Calculated properties

Calculations on AgO₁₃Sb₅ in Cmcm (600 K) with r2SCAN meta-GGA yield a 50% thermal conductivity accumulation frequency of 101 cm-1 and a 90% thermal conductivity accumulation frequency of 315 cm-1. With r2SCAN meta-GGA, we obtain for NaMg(SO₄)F·2H₂O in P2₁/m a calculated E_g^dir of 6.10 eV. Calculations on the manganese vanadium fluoride MnVF₄ in P2₁/c (300 K) with r²SCAN+U yield a κ_L ∥ a (within one 100 nm grain) of 5.6 W/m-K, a lattice thermal conductivity κ_L of an individual 100 nm crystallite along the b axis of 4.7 W/m-K and a lattice contribution to the thermal conductivity along c within one grain of size 100 nm of 6.0 W/m-K. Calculations on In2Te3 in Imm2 (at 300 K) with r²SCAN+rVV10 yield a 50% thermal conductivity accumulation frequency at 100 nm grain size of 35 cm-1 and a 90% thermal conductivity accumulation frequency at 100 nm grain size of 62 cm-1. With r2SCAN meta-GGA, we obtain for PbLuCuSe3 in Cmcm a wavenumber ν̃ of the most intense IR line of 118 cm-1, a highest infrared intensity among the vibrational modes of 450 km/mol, a summed IR intensity ΣI_IR of 1673 km/mol and a highest polar LO phonon frequency of 197 cm-1. With r2SCAN meta-GGA, we obtain for BaMoO3(SeO3) in P21/c a high-frequency edge of the phonon DOS of 921 cm-1, a zone-center wavenumber ν_LO of the highest longitudinal mode of 919 cm-1, an arithmetic mean of the phonon frequencies of 357 cm-1, a Debye temperature θ_D from the average phonon frequency of 685 K, a widest phononic band gap of 91 cm-1 and a zero-point vibrational energy (ZPVE) of 66.4 meV/atom. Calculations on holes in LaO₆SbSn in P312 with r²SCAN with spin–orbit coupling yield a 600 K Seebeck coefficient when doped to 1e+18 carriers per cubic centimeter of 838 μV K⁻¹, a 600 K Seebeck coefficient when doped to 1e+19 carriers per cubic centimeter of 640 μV K⁻¹, a 600 K Seebeck coefficient when doped to 1e+20 carriers per cubic centimeter of 442 μV K⁻¹ and a 600 K Seebeck coefficient when doped to 1e+21 carriers per cubic centimeter of 242 μV K⁻¹. With HSE06 with spin–orbit coupling, we obtain for mobile electrons in calcium tin oxide Ca₃Sn₂O₇ in Cmc2₁ a 900 K Seebeck coefficient when doped to 1e+18 carriers per cubic centimeter of -530 μV K⁻¹, a 900 K Seebeck coefficient when doped to 1e+19 carriers per cubic centimeter of -333 μV K⁻¹ and a 900 K Seebeck coefficient when doped to 1e+20 carriers per cubic centimeter of -152 μV K⁻¹. With r2SCAN meta-GGA, we obtain for AlIO₆Pb in P312 a mean Pb on-site force constant of 77 N/m, a mean Al on-site force constant of 309 N/m, a mean I on-site force constant of 895 N/m and a mean O on-site force constant of 242 N/m. Calculations on SrGaAlSe4 in P4/nbm (at 600 K) with r²SCAN+rVV10 yield a median group velocity of heat-carrying phonons along the direction of lowest thermal conductivity of 1.3 km/s and a median lifetime of phonons carrying heat along the worst-conducting direction of 5.9 ps. With r2SCAN meta-GGA, we obtain for Ba₄C₄F₂MgN₈ in P2₁/c a highest polar LO phonon frequency of 2135 cm-1. Calculations on AgMgGaSe3 in Cm with r²SCAN and r²SCAN+rVV10 (remark: signs depend on the cell's orientation) yield a r11^el of 3.20 pm/V, a r31^el of -2.18 pm/V, a r53^el of -2.19 pm/V, a r33^el of -2.57 pm/V, a r51^el of -1.42 pm/V and a r62^el of 0.96 pm/V. Experimentally, Ca3Al2O6 (Pa-3) has a static permittivity of 14.5 (ceramic, microwave frequency, sintered at 1425 C). Calculations on the calcium aluminum oxide Ca₃Al₂O₆ in I4/mmm with r2SCAN meta-GGA yield an orientationally averaged static dielectric constant ε(0) of 15.6, a mean polar phonon frequency of 68 meV and an average phonon energy of 47 meV. Calculations on the yttrium osmium silicide YOs₂Si₂ in I4/mmm with r2SCAN meta-GGA yield a mean Y on-site force constant of 92 N/m, a mean Os on-site force constant of 291 N/m and a mean Si on-site force constant of 232 N/m. With HSE06 with spin–orbit coupling, we obtain for holes in Cu2InBS4 in I-4 a maximum power factor divided by relaxation time at 300 K of 41 ×10¹⁰ W/(m K² s), a maximum power factor divided by relaxation time at 600 K of 69 ×10¹⁰ W/(m K² s) and a maximum power factor divided by relaxation time at 900 K of 78 ×10¹⁰ W/(m K² s). With r2SCAN meta-GGA, we obtain for delta-Ho₂O₇Si₂ in Pnma (300 K) a 50% thermal conductivity accumulation frequency at 100 nm grain size of 66 cm-1 and a 90% thermal conductivity accumulation frequency at 100 nm grain size of 169 cm-1.